Calculated properties

Calculations on the F_O defect in a-In-Zn-O (In/Zn = 1/1) with DD-PBE0 (remark: a learned potential made the glass; not checked against measurements) yield a standard deviation over sites of the reaction energy for filling the O vacancy from ½F₂ (charge +2 when empty, +1 when filled, Fermi level at the CBM) of 0.38 eV.
Calculations on the F_O defect in a-In-Zn-O (In/Zn = 1/3) with DD-PBE0 (remark: a learned potential made the glass; not checked against measurements; the sites that gave a value needn't be typical) yield a standard deviation over sites of the reaction energy for filling the O vacancy from ½F₂ (charge 0 when empty, +1 when filled, Fermi level at the CBM) of 0.31 eV.
Calculations on F on O's site in amorphous In-Zn oxide (In:Zn = 1:5) with HSE06 (remark: a learned potential made the glass; not checked against measurements; the sites that gave a value needn't be typical) yield a standard deviation over sites of the reaction energy for filling the O vacancy from ½F₂ (charge 0 when empty, +1 when filled, Fermi level at the CBM) of 0.34 eV.
With DD-PBE0, we obtain for Cl on O's site in amorphous In2O3 (remark: a learned potential made the glass; not checked against measurements; the sites that gave a value needn't be typical) a standard deviation over sites of the reaction energy for filling the O vacancy from ½Cl₂ (charge +2 when empty, +1 when filled, Fermi level at the CBM) of 0.20 eV.
With HSE06 (relaxed in HSE06), we obtain for Cl on O's site in amorphous In-Ga-Zn oxide (In:Ga:Zn = 4:1:1) (remark: a learned potential made the glass; not checked against measurements; the sites that gave a value needn't be typical) a standard deviation over sites of the reaction energy for filling the O vacancy from ½Cl₂ (charge +2 when empty, +1 when filled, Fermi level at the CBM) of 0.61 eV.